{"formula": "a free-standing (011) film of 8 cation layers cut from polar orthorhombic (Pca21) HfO2", "case": "polar axis c, at +3% biaxial strain, with 1 × (OH⁻ added on the positive face and H⁺ added on the negative face) per 39 Å² cell", "xc": "r²SCAN+rVV10", "remark": "not checked against measurements", "mean d(M–O_2c) at the P⁺ surface [Å]": 1.99, "mean net Bader charge of O coordinated to 2 metal atoms at the positive polar face [e]": -1.25, "mean d(M–O_3c) at the P⁺ surface [Å]": 2.12, "mean net Bader charge of O coordinated to 3 metal atoms at the positive polar face [e]": -1.30, "mean metal–OH distance for OH bonded to 1 metal atom at the positive polar face [Å]": 1.93, "⟨q_Bader⟩ for OH coordinated by 1 cation on the positive polar face [e]": -0.63}
{"formula": "free-standing ZrO₂ slab (parent phase: antipolar orthorhombic Pbca, orientation: (001), cation layers: 5)", "case": "indexed on a 10.1 × 5.3 × 5.1 Å cell, bare", "xc": "r²SCAN+rVV10", "remark": "not checked against measurements", "⟨dM–O⟩ for surface μ_2-O [Å]": 2.00, "mean net Bader charge of surface O coordinated to 2 metal atoms [e]": -1.26, "⟨dM–O⟩ for surface μ_3-O [Å]": 2.13, "mean net Bader charge of surface O coordinated to 3 metal atoms [e]": -1.33, "⟨dM–O⟩ for surface μ_4-O [Å]": 2.25, "mean net Bader charge of surface O coordinated to 4 metal atoms [e]": -1.36}
{"formula": "6-cation-layer α-Al₂O₃(11-20) slab (corundum, R-3c) in vacuum", "case": "indexed on a 4.8 × 4.8 × 13.0 Å cell, at -2% biaxial strain, bare", "xc": "r²SCAN+rVV10", "remark": "not checked against measurements", "⟨dM–O⟩ for surface μ_2-O [Å]": 1.72, "mean net Bader charge of surface O coordinated to 2 metal atoms [e]": -1.62, "⟨dM–O⟩ for surface μ_3-O [Å]": 1.87, "mean net Bader charge of surface O coordinated to 3 metal atoms [e]": -1.66}
{"formula": "a free-standing (011) film of 16 cation layers cut from monoclinic (P21/c) Hf0.5Zr0.5O2", "case": "Hf and Zr in alternate planes, bare", "xc": "r²SCAN+rVV10", "remark": "not checked against measurements", "average M–O_2c bond length at the lower-vacuum-level surface [Å]": 1.98, "average net charge from Bader partitioning for oxygen bonded to 2 cations at the surface with the lower vacuum energy level [e]": -1.21, "average M–O_3c bond length at the lower-vacuum-level surface [Å]": 2.13, "average net charge from Bader partitioning for oxygen bonded to 3 cations at the surface with the lower vacuum energy level [e]": -1.33}
{"formula": "free-standing β-Ga₂O₃ (001) slab (C2/m phase) with 2 cation layers", "case": "indexed on a 12.2 × 3.0 × 5.8 Å cell, bare", "xc": "r²SCAN+rVV10", "remark": "not checked against measurements; the film left that phase as it relaxed, and what it became depends on the search", "⟨dM–O⟩ for surface μ_2-O [Å]": 1.80, "mean net Bader charge of surface O coordinated to 2 metal atoms [e]": -1.23, "⟨dM–O⟩ for surface μ_3-O [Å]": 1.92, "mean net Bader charge of surface O coordinated to 3 metal atoms [e]": -1.28}
{"formula": "freestanding (100)-oriented brookite (Pbca) TiO₂ film 2 cation layers thick", "case": "indexed on a 9.2 × 5.4 × 5.1 Å cell, bare", "xc": "r²SCAN+rVV10", "remark": "not checked against measurements; the film left that phase as it relaxed, and what it became depends on the search", "⟨dM–O⟩ for surface μ_2-O [Å]": 1.81, "mean net Bader charge of surface O coordinated to 2 metal atoms [e]": -1.05, "⟨dM–O⟩ for surface μ_3-O [Å]": 1.98, "mean net Bader charge of surface O coordinated to 3 metal atoms [e]": -1.19}